We ran r2SCAN meta-GGA on tetragonal Sr2Pd3Zn4Ga (P-4m2) and found that its mean Bader atomic volume of strontium is 18.8 Å^3, its mean Bader atomic volume of palladium is 24.4 Å^3, its mean Bader atomic volume of zinc is 16.9 Å^3 and its mean Bader atomic volume of gallium is 20.4 Å^3.

When monoclinic Ni11In5 (P2/m) is calculated with r2SCAN meta-GGA, the mean Bader atomic volume of nickel is 12.5 Å^3 and the mean Bader atomic volume of indium is 14.9 Å^3.

We ran r²SCAN+rVV10 on CsLaTeBr2 (Cmcm) and found that its mean Bader atomic volume of cesium is 38.1 Å^3, its mean Bader atomic volume of lanthanum is 23.2 Å^3, its mean Bader atomic volume of tellurium is 51.1 Å^3 and its mean Bader atomic volume of bromine is 43.9 Å^3.

We ran r2SCAN meta-GGA on tetragonal YCo2Si2 (I4/mmm) and found that its mean Bader atomic volume of yttrium is 14.0 Å^3, its mean Bader atomic volume of cobalt is 13.8 Å^3 and its mean Bader atomic volume of silicon is 15.2 Å^3.

We ran r2SCAN meta-GGA on Mg3PtIn (Pmmn) and found that its mean Bader atomic volume of magnesium is 7.2 Å^3, its mean Bader atomic volume of platinum is 41.8 Å^3 and its mean Bader atomic volume of indium is 38.5 Å^3.

When monoclinic silver pyrosilicate (Ag6Si2O7) (C2/m) is calculated with r2SCAN meta-GGA, the mean Bader atomic volume of silver is 19.0 Å^3, the mean Bader atomic volume of silicon is 2.8 Å^3 and the mean Bader atomic volume of oxygen is 13.4 Å^3.

We ran r²SCAN+rVV10 on cubic Cs4PbGe3Cl12 (Im-3m) and found that its mean Bader atomic volume of cesium is 38.9 Å^3, its mean Bader atomic volume of lead is 21.9 Å^3, its mean Bader atomic volume of germanium is 15.7 Å^3 and its mean Bader atomic volume of chlorine is 31.9 Å^3.

We ran r²SCAN+rVV10 on Li2Ba2CeSe5 (C2/m) and found that its mean Bader atomic volume of lithium is 3.6 Å^3, its mean Bader atomic volume of barium is 27.6 Å^3, its mean Bader atomic volume of cerium is 19.7 Å^3 and its mean Bader atomic volume of selenium is 38.0 Å^3.

We ran r2SCAN meta-GGA on LaMgAu2Zn (I-4m2) and found that its mean Bader atomic volume of lanthanum is 22.6 Å^3, its mean Bader atomic volume of magnesium is 6.5 Å^3, its mean Bader atomic volume of gold is 30.6 Å^3 and its mean Bader atomic volume of zinc is 18.4 Å^3.

We ran r2SCAN meta-GGA on Nb2Co12P7 (P-6) and found that its mean Bader atomic volume of niobium is 13.1 Å^3, its mean Bader atomic volume of cobalt is 9.8 Å^3 and its mean Bader atomic volume of phosphorus is 13.0 Å^3.

We ran r2SCAN meta-GGA on hexagonal Sc3Pd5In (P63/mcm) and found that its mean Bader atomic volume of scandium is 10.4 Å^3, its mean Bader atomic volume of palladium is 21.2 Å^3 and its mean Bader atomic volume of indium is 18.9 Å^3.

When cubic CaPtP (P213) is calculated with r2SCAN meta-GGA, the mean Bader atomic volume of calcium is 13.8 Å^3, the mean Bader atomic volume of platinum is 26.9 Å^3 and the mean Bader atomic volume of phosphorus is 19.7 Å^3.

We ran r²SCAN+rVV10 on La4CSeS2 (P2/m) and found that its mean Bader atomic volume of lanthanum is 22.4 Å^3, its mean Bader atomic volume of carbon is 22.8 Å^3, its mean Bader atomic volume of selenium is 30.4 Å^3 and its mean Bader atomic volume of sulfur is 29.1 Å^3.

When monoclinic BiBr2Cl (C2/m) is calculated with r²SCAN+rVV10, the mean Bader atomic volume of bismuth is 21.3 Å^3, the mean Bader atomic volume of bromine is 39.0 Å^3 and the mean Bader atomic volume of chlorine is 34.5 Å^3.

We ran r2SCAN meta-GGA on Cu3SiO4 (I-42m) and found that its mean Bader atomic volume of copper is 11.8 Å^3, its mean Bader atomic volume of silicon is 2.8 Å^3 and its mean Bader atomic volume of oxygen is 12.4 Å^3.

When orthorhombic MgRh5Zn6 (Immm) is calculated with r2SCAN meta-GGA, the mean Bader atomic volume of magnesium is 5.3 Å^3, the mean Bader atomic volume of rhodium is 17.5 Å^3 and the mean Bader atomic volume of zinc is 11.8 Å^3.

When tetragonal CoPt9Ga2 (P4/mmm) is calculated with r2SCAN meta-GGA, the mean Bader atomic volume of cobalt is 9.7 Å^3, the mean Bader atomic volume of platinum is 16.4 Å^3 and the mean Bader atomic volume of gallium is 10.2 Å^3.

We ran r²SCAN+U+rVV10 on Mo2NCl7 (P-1) and found that its mean Bader atomic volume of molybdenum is 11.8 Å^3, its mean Bader atomic volume of nitrogen is 15.4 Å^3 and its mean Bader atomic volume of chlorine is 30.6 Å^3.

We ran r2SCAN meta-GGA on tetragonal Sr2Pt4Zn3Sn (P-4m2) and found that its mean Bader atomic volume of strontium is 18.1 Å^3, its mean Bader atomic volume of platinum is 26.0 Å^3, its mean Bader atomic volume of zinc is 14.2 Å^3 and its mean Bader atomic volume of tin is 20.1 Å^3.

We ran r²SCAN+U on monoclinic NaUI4Cl2 (C2) and found that its mean Bader atomic volume of sodium is 10.7 Å^3, its mean Bader atomic volume of uranium is 19.6 Å^3, its mean Bader atomic volume of iodine is 52.1 Å^3 and its mean Bader atomic volume of chlorine is 37.0 Å^3.

When monoclinic Rb3Ho2TmO6 (C2/m) is calculated with r2SCAN meta-GGA, the mean Bader atomic volume of rubidium is 22.5 Å^3, the mean Bader atomic volume of holmium is 13.4 Å^3, the mean Bader atomic volume of thulium is 12.7 Å^3 and the mean Bader atomic volume of oxygen is 15.5 Å^3.

When Ba3Fe(BO3)3 (R-3) is calculated with r²SCAN+U, the mean Bader atomic volume of barium is 23.0 Å^3, the mean Bader atomic volume of iron is 7.7 Å^3, the mean Bader atomic volume of boron is 1.6 Å^3 and the mean Bader atomic volume of oxygen is 14.6 Å^3.

When orthorhombic PdCuAg (Cmcm) is calculated with r2SCAN meta-GGA, the mean Bader atomic volume of palladium is 16.5 Å^3, the mean Bader atomic volume of copper is 11.4 Å^3 and the mean Bader atomic volume of silver is 15.9 Å^3.

When monoclinic Tl3Sr2PaO6 (C2/m) is calculated with r2SCAN meta-GGA, the mean Bader atomic volume of thallium is 27.6 Å^3, the mean Bader atomic volume of strontium is 17.1 Å^3, the mean Bader atomic volume of protactinium is 15.7 Å^3 and the mean Bader atomic volume of oxygen is 15.2 Å^3.